Computed values

Formula & Symmetry & System & Functional & Remark & Electron affinity [eV] & experiment \\
\hline
ordered GaTe$_{0.5}$Se$_{0.5}$ & - & isolated sheet & PBEsol+SOC & doubtful & 3.94 & - \\
monoclinic ordered GaAs$_{0.75}$Sb$_{0.25}$(010) surface & Cm & 4.1 Å film & vdW-DF-cx & - & 3.60 & - \\
trigonal tin oxide (SnO$_2$) & P3$_1$21 & (0001) slab, 10.4 Å film & r²SCAN & - & 5.42 & SnO2 (P42/mnm): electron affinity = 4.45 eV \\
ZnGeO$_3$ ilmenite(11$\bar{2}$0) surface & - & 5.0 Å film & LDA & - & 5.48 & - \\
CdHgZn2S4 & P3m1 & (11-20) surface, 4.0 Å film & HSE06@PBE & - & 3.61 & - \\
W4Te3Se5 & - & sheet & PBEsol & doubtful & 3.38 & - \\
diamond cubic Si(111) surface & Fd$\bar{3}$m & 9.4 Å film, hydrogen-capped & PBE & - & 3.72 & - \\
Y2Sc3N5 & - & (100) film, about 10 Å thick ({211} on the underlying cubic axes), with Lu for the outermost Y & PBEsol & - & 3.16 & - \\
PdPtTeSeS2 & - & sheet & r²SCAN & doubtful & 3.76 & - \\
Al$_2$Si$_2$O$_7$ & - & (001) surface slab, about 9 Å thick (on the ordered crystal's own axes), with Ga for the outermost Al & LDA & - & 3.10 & - \\
hexagonal Na-Ba-Bi compound NaBaBi(10$\bar{1}$0) surface & P$\bar{6}$2m & 22.3 Å film & HSE06@PBE & - & 2.18 & - \\
CsAg3S2 & C2/m & (100) surface, 14.6 Å film & r²SCAN & - & 3.31 & - \\
monoclinic SnGeS$_2$Se$_2$ & Pm & isolated sheet, 2 layers & r²SCAN & doubtful & 5.97 & - \\
nickel tin oxide (NiSn$_3$O$_4$) & - & isolated sheet & PBE & doubtful & 4.39 & - \\
monoclinic AlNbN$_2$Br$_2$ & Pm & isolated sheet, 2 layers & PBE+D3(BJ) & - & 4.43 & - \\
2H-SnS$_2$ & - & isolated sheet, 5 layers & r²SCAN+D3(BJ) & - & 5.19 & SnS2 (P-3m1): electron affinity = 4.16 eV (single crystal, 300 K, slight surface contamination, possible band bending, XPS and IPES) \\
orthorhombic ordered Hg$_{0.5}$Zn$_{0.5}$F$_2$(100) surface & Cmmm & 7.0 Å film & LDA & - & 6.93 & - \\
zircon (ZrSiO$_4$) & - & (110) slab, 7.0 Å film & PBE & - & 3.57 & - \\
In2NAs & Pmn21 & (100) surface, 7.8 Å film & r²SCAN & - & 4.30 & - \\
rhombohedral potassium yttrium sulfide (KYS$_2$) & R$\bar{3}$m & (11$\bar{2}$0) slab, 6.1 Å film & HSE06 & - & 2.04 & - \\
orthorhombic Ge(001) surface & Cmcm & 19.8 Å film, hydrogen-capped & PBEsol & - & 3.98 & - \\
orthorhombic Ge$_2$PBr & Pmn2$_1$ & isolated sheet, 2 layers & HSE06@PBE & - & 4.10 & - \\
rhombohedral MgSiN$_2$(11$\bar{2}$0) surface & R3m & 9.2 Å film & r²SCAN & - & 2.88 & - \\
Janus SnSSe & P3m1 & sheet, 4 layers & LDA & doubtful & 5.95 & - \\
orthorhombic tantalum oxide (Ta$_2$O$_5$) & Cmmm & (010) slab, 6.6 Å film & revPBE & - & 3.41 & Ta2O5 (phase not stated): electron affinity = 3.3 eV \\
Bi$_5$SbSe$_9$ & - & isolated sheet & PBE+D3(BJ) & doubtful & 4.98 & - \\
tetragonal ordered Sn$_{0.5}$Si$_{0.5}$O$_2$(110) surface & I4$_1$/amd & 4.6 Å film & PBE & - & 6.12 & - \\
orthorhombic Zn$_5$S$_3$SeTe(100) surface & Imm2 & 7.9 Å film & PBEsol & - & 3.66 & - \\
tetragonal Bi$_2$O$_2$Se(100) surface & I4/mmm & 3.9 Å film & LDA & - & 3.68 & - \\
rhombohedral GeCr$_2$SiTe$_6$ & R3 & isolated sheet, 1 layer & HSEsol & - & 4.20 & - \\
CuPt-ordered Ga$_{0.5}$In$_{0.5}$As(11$\bar{2}$0) surface & - & 4.2 Å film & LDA & - & 3.90 & - \\
orthorhombic InAl$_2$P$_2$As(100) surface & Imm2 & 8.0 Å film & LDA & - & 4.45 & - \\